compound & symmetry & case & method & remark & result \\
\hline
amorphous WO₃ with 4.1 OH/nm² (model of the native oxide on W) & - & tricarbonyl(trimethylenemethane)ruthenium adsorbed on a full inhibitor layer of butylphosphonic acid (bound by BuPO3H2 + OH* → PC4H10O3* + H2O; 1.4 per nm²), 1.46 nm² surface unit cell & r2SCAN+rVV10 & one patch of a glass that a learned potential made & shortest adsorbate–surface O–W distance (O of the adsorbate, W of the surface) 3.61 Å; precursor Ru height relative to the top of the undisturbed layer (highest heavy atom) 0.1 Å; net molecular charge in the adsorbed state (Bader partitioning) 0.00 e \\
an O vacancy near the interface of amorphous Al2O3 on amorphous InGa3Zn2O8 & - & 2.0 Å into the amorphous Al2O3 from interface 1, total charge +2, reaction: H in the O vacancy + H on a nearby anion → the vacancy + H2 & r2SCAN + harmonic transition-state theory & one path at one site in one model; only H's modes are counted; no tunnelling; not checked against measurements & kf,H/kf,D at 125 °C 3.2; kf,H/kf,D at 400 °C 2.1; H/D KIE for the reverse step at 125 °C 2.2; H/D KIE for the reverse step at 400 °C 2.0 \\
hydroxylated m-ZrO₂(1̄11) with 4.5 bridging OH/nm² & - & reaction [C4H12NSi]* + Ru(EtCp)2 → EtCp* + [C4H12NSi]Ru(EtCp)* (Ru(EtCp)2 = bis(ethylcyclopentadienyl)ruthenium) at a full inhibitor layer of bis(dimethylamino)dimethylsilane (bound by SiMe2(NMe2)2 + H* → SiC4H12N* + C2H7N; 2.3 per nm²), 1.33 nm² surface unit cell, gas-phase pressure of 10 Pa & transition-state theory on optB88-vdW//r2SCAN+rVV10 & not checked against measurements; from a constrained structure, not a true saddle; the final products' energy is unknown; the reference layer relaxed to a lower form; with estimated vibrations & log10 of net reaction events per site per second at 150 °C, disregarding competing reactions -60.7; log10 of net reaction events per site per second at 250 °C, disregarding competing reactions -49.5; log10 of net reaction events per site per second at 350 °C, disregarding competing reactions -41.8 \\
bare (111) face of copper & - & reaction Hf(NMe2)4 → Hf(NMe2)3* + NMe2* (Hf(NMe2)4 = tetrakis(dimethylamido)hafnium) at a full inhibitor layer of hexafluoroacetylacetone (enol) (bound by Hhfac → C5HO2F6* + ½ H2; 2.7 per nm²), less one molecule per cell,, 1.48 nm² surface unit cell, gas-phase pressure of 10 Pa & transition-state theory on rev-vdW-DF2//r2SCAN+rVV10 & not checked against measurements; the inhibitors move aside, over an unknown barrier; with estimated vibrations & lg(k/s⁻¹) for the reaction starting from the adsorbed state, 250 °C -8.4 \\
gaseous gallium tribromide (GaBr3) & - & Ga atom (bonded to 3 Br), isolated molecule & r2SCAN on r2SCAN+rVV10 geometries & - & ground-state partial charge on Ga from Bader analysis 1.33 e; atoms-in-molecules (AIM) charge on Ga with the core vacancy present and its charge counted 1.50 e \\
dissociation of Al(N(CH₃)₂)2(acac)* into Al(N(CH₃)₂)(acac)* and N(CH₃)₂* on Al/Sc-terminated Al₃Sc(111) & - & acac: acetylacetonate & harmonic transition-state theory on RPBE//rev-vdW-DF2 & the reactant is unbound in this method, so this means little & decadic logarithm of the forward rate coefficient in s⁻¹ at 200 °C 9.4; decadic logarithm of the forward rate coefficient in s⁻¹ at 300 °C 10.1; decadic logarithm of the forward rate coefficient in s⁻¹ at 400 °C 10.6 \\
CoSi2 & Fm-3m & randomly placed C atoms on Si sites, 2.9 per 100 lattice sites, or 4% of the Si sites & r2SCAN on PBEsol geometries & many defects may have changed form on relaxing & g(EF), electronic density of states per atom at the Fermi level 0.30 states/(eV atom) \\
Si dangling bond (backed by one Ge, one O and one Si) with added O near the interface of HfO2/SiO2 on Si0.75Ge0.25(001) strained to Si & - & interface 1 (upper (001) face of Si₀.₇₅Ge₀.₂₅ under SiO₂), 0.6 Å into Si₀.₇₅Ge₀.₂₅ & HSE & one site in one model; one charge is only metastable; a lower structure may be missing; the passivant also bonds to other atoms; the defect moves or rebonds away from this site; this method missed its lab check & energy of the +1/0 transition level relative to the valence-band edge of Si₀.₇₅Ge₀.₂₅ 1.06 eV \\
(1̄11) facet of monoclinic HfO₂ hydroxylated to 2.3 terminal and 2.3 bridging OH sites per nm² & - & band of the Si-O stretch of O bonded to Hf and Si (one mode per cell) at the reacting site after the step O-H* + SiMe2(NMe2)2 → O-SiMe2(NMe2)* + HNMe2, 1.3 nm² supercell & GGA-PBEsol & such values missed their lab check in r2SCAN+rVV10; the product may have lower forms & harmonic vibrational frequency 922 cm⁻¹ \\
amorphous In-Ga-Zn-O (In:Ga:Zn = 1:1:4) & - & In atom (bonded to 5 O; 2.65 Å from the defect) at interstitial H (charge +1; as a hydroxyl; nearest metals Zn at 2.3 Å, Zn at 2.4 Å, Zn at 2.5 Å, Zn at 2.6 Å and In at 2.7 Å) & r²SCAN & such values missed their lab check, which had only other elements; a learned potential made the glass & ¹¹⁵In C_Q 303 MHz; EFG asymmetry parameter η 0.85 \\
an extra Sb atom in amorphous Ta36Si14N50 & - & relaxed from the largest voids, mean over sites & r²SCAN & not checked against measurements; a learned potential made the glass; the glass settled further at some sites & solution energy relative to bulk Sb 2.29 eV \\
amorphous In-Ga-Zn-O (In:Ga:Zn = 1:1:2) & - & O atom (bonded to 2 Ga and 1 Zn; 3.71 Å from the defect) at interstitial H (charge -1; as H on metal; nearest metals Zn at 1.7 Å, In at 1.9 Å, Zn at 3.2 Å, Ga at 3.3 Å and Ga at 3.3 Å) & r²SCAN & such values missed their lab check; a learned potential made the glass; usually not the lowest form at this charge & nuclear quadrupole coupling constant C_Q of ¹⁷O 5.21 MHz; EFG asymmetry parameter η 0.15 \\